Computed values

Q: What does DFT (r2SCAN) give for La7VO7Se5 (space group Cmcm)?
A: The hole eff. mass (b direction) is 8.8 m0, the m_h* along a is 10 m0 and the m_h* (∥ c) is 42 m0.

Task: estimate the DFT (r2SCAN) result for AgSnVO5 (space group C2/c).
Answer: hole eff. mass (b direction) 3.9 m0, hole effective mass at 8 degrees from the crystallographic a direction 6.4 m0 and effective mass of holes at 8° to the ab-plane normal 21 m0

Q: What does r2SCAN+rVV10 give for rhombohedral AgLaSeS (space group #166)?
A: The basal-plane hole effective mass is 1.5 m0 and the m_h* (∥ c) is 1.9 m0.

Q: What does DFT (r2SCAN) give for monoclinic Na₄GeO₃ (space group #9)?
A: The hole eff. mass (b direction) is 1.2 m0, the hole effective mass along a direction 5° from [101] is 2.3 m0 and the hole effective mass along a direction 6° from [101̄] is 6.9 m0.

Task: estimate the DFT (r2SCAN) result for marcasite FeTe₂.
Answer: m_h* (∥ c) 0.31 m0, m_h* along a 0.57 m0 and hole eff. mass (b direction) 0.81 m0

Q: What does DFT (r2SCAN) give for tetragonal barium strontium titanium oxide BaSr₃Ti₄O₁₂ (space group #107)?
A: The basal-plane hole effective mass is 1.1 m0 and the m_h* (∥ c) is 17 m0.

Q: What does r2SCAN+rVV10 give for RbHgIrCl6 (space group P312)?
A: The basal-plane hole effective mass is 5.6 m0 and the m_h* (∥ c) is 8.5 m0.

Q: What does r2SCAN+rVV10 give for Pb2ZnO2Br2 (space group C2/m)?
A: The effective hole mass along a direction tilted 5° from the normal to the b–c plane is 0.71 m0, the hole eff. mass (b direction) is 0.84 m0 and the effective hole mass along a direction tilted 5° from the c axis is 1.6 m0.

Task: estimate the DFT (r2SCAN) result for PrPS (space group Pnma).
Answer: m_h* along a 1.6 m0, m_h* (∥ c) 3.4 m0 and hole eff. mass (b direction) 3.5 m0

Q: What does r2SCAN+U give for LiCo2TeO6 (space group P1)?
A: The hole effective mass along a direction 13° from [110] is 4.9 m0, the hole effective mass along a direction 4° from [11̄0] is 6.8 m0 and the effective mass of holes at 12° to the ab-plane normal is 9.3 m0.

Q: What does DFT (r2SCAN) give for monoclinic barium tin oxide BaSnO₂ (space group #14)?
A: The effective hole mass along a direction tilted 4° from the normal to the b–c plane is 0.52 m0, the effective hole mass along a direction tilted 4° from the c axis is 0.90 m0 and the hole eff. mass (b direction) is 3.4 m0.

Q: What does r2SCAN+rVV10 give for monoclinic C₄H₁₀Cl₂S₂Zn (space group #14)?
A: The m_h* (∥ c) is 2.6 m0, the hole eff. mass (b direction) is 5.8 m0 and the hole effective mass perpendicular to the bc plane is 22 m0.

Task: estimate the r2SCAN+rVV10 result for orthorhombic indium tin bromide In₃SnBr₅ (space group #19).
Answer: m_h* (∥ c) 1.1 m0, m_h* along a 1.2 m0 and hole eff. mass (b direction) 1.6 m0

Q: What does DFT (r2SCAN) give for triclinic Ag₂CuN₄O₁₂ (space group #2)?
A: The hole effective mass along a direction 5° from [111̄] is 2.8 m0, the hole effective mass along a direction 16° from [11̄1] is 3.7 m0 and the hole effective mass along a direction 7° from [011] is 26 m0.

Task: estimate the r2SCAN+rVV10 result for monoclinic C₁₅H₂₂N₂ (space group #4).
Answer: hole eff. mass (b direction) 10 m0 and m_h* (∥ c) 11 m0

Q: What does DFT (r2SCAN) give for SrIrO4 (space group Cmc21)?
A: The m_h* along a is 1.2 m0, the m_h* (∥ c) is 3.9 m0 and the hole eff. mass (b direction) is 7.0 m0.

Task: estimate the DFT (r2SCAN) result for orthorhombic lead yttrium copper oxide PbYCuO₃ (space group #63).
Answer: m_h* (∥ c) 0.86 m0, hole eff. mass (b direction) 1.7 m0 and m_h* along a 2.5 m0

Q: What does r2SCAN+rVV10 give for monoclinic sodium lead hafnium chloride Na₂PbHfCl₈ (space group #10)?
A: The hole effective mass along [101] is 0.32 m0 and the hole eff. mass (b direction) is 1.6 m0.

Q: What does r2SCAN+rVV10 give for monoclinic KCsGeTeS₂ (space group #12)?
A: The effective mass of holes at 17° to the ab-plane normal is 1.2 m0, the hole eff. mass (b direction) is 1.2 m0 and the hole effective mass at 17 degrees from the crystallographic a direction is 2.6 m0.

Q: What does DFT (r2SCAN) give for tetragonal CrPdGeO₆ (space group #102)?
A: The basal-plane hole effective mass is 9.7 m0 and the m_h* (∥ c) is 16 m0.

Q: What does r2SCAN+rVV10 give for monoclinic C₁₁H₁₁NO₄ (space group #4)?
A: The hole eff. mass (b direction) is 7.8 m0, the hole effective mass at 5 degrees from the crystallographic a direction is 8.1 m0 and the effective mass of holes at 5° to the ab-plane normal is 21 m0.

Task: estimate the r2SCAN+rVV10 result for Rb2CaCdP2 (space group Ibam).
Answer: m_h* along a 0.68 m0, m_h* (∥ c) 2.0 m0 and hole eff. mass (b direction) 8.2 m0

Task: estimate the DFT (r2SCAN) result for rhombohedral Ac₆TeO₁₂ (space group #148).
Answer: basal-plane hole effective mass 5.0 m0 and m_h* (∥ c) 12 m0

Task: estimate the DFT (r2SCAN) result for monoclinic ScYO₂S (space group #11).
Answer: hole eff. mass (b direction) 0.43 m0, effective mass of holes at 20° to the ab-plane normal 2.5 m0 and hole effective mass at 20 degrees from the crystallographic a direction 8.2 m0

Q: What does r2SCAN+U+rVV10 give for Tl2InVCl6 (space group P-1)?
A: The effective hole mass along a direction tilted 22° from the normal to the b–c plane is 2.5 m0, the hole effective mass along a direction 19° from [011̄] is 3.5 m0 and the hole effective mass along a direction 12° from [011] is 5.9 m0.

Q: What does DFT (r2SCAN) give for monoclinic calcium copper oxide Ca₅Cu₆O₁₂ (space group #13)?
A: The m_h* (∥ c) is 2.5 m0 and the hole effective mass perpendicular to the bc plane is 40 m0.

Task: estimate the DFT (r2SCAN) result for rhombohedral potassium lithium plutonium oxide K₂LiPu₃O₁₂ (space group #166).
Answer: basal-plane hole effective mass 5.5 m0 and m_h* (∥ c) 4.9 m0

Task: estimate the r2SCAN+rVV10 result for Tl4YNp3Se8 (space group R-3m).
Answer: basal-plane hole effective mass 0.68 m0 and m_h* (∥ c) 8.1 m0

Task: estimate the r2SCAN+rVV10 result for orthorhombic barium erbium telluride BaEr₂Te₄ (space group #62).
Answer: m_h* along a 0.24 m0, m_h* (∥ c) 0.91 m0 and hole eff. mass (b direction) 1.5 m0

Q: What does DFT (r2SCAN) give for rhombohedral AgNO₃ (space group #167)?
A: The basal-plane hole effective mass is 3.0 m0 and the m_h* (∥ c) is 3.4 m0.

Q: What does r2SCAN+rVV10 give for monoclinic sodium thallium beryllium fluoride NaTlBeF₄ (space group #11)?
A: The hole eff. mass (b direction) is 0.99 m0, the effective hole mass along a direction tilted 13° from the c axis is 4.3 m0 and the effective hole mass along a direction tilted 13° from the normal to the b–c plane is 4.7 m0.

Q: What does r2SCAN+rVV10 give for orthorhombic AlAgTeS (space group #24)?
A: The m_h* along a is 0.45 m0, the m_h* (∥ c) is 0.48 m0 and the hole eff. mass (b direction) is 2.0 m0.